1. Al(111) (Fm3̄m) grown on ZnSnF₆(011̄2) (R3̄): r²SCAN+rVV10 (remark: this method failed a lab check: work of separation) interfacial work of separation 0.51 J m-2